Computed values

Formula, Method, Remark, "Formation energy (against CH4(g), H2O(g) and H2(g)) [eV]"
cyclo[C(CHC)CH(O)CCHCHCH] adsorbed on Ru(10-15), rev-vdW-DF2, this method missed its lab check, 7.28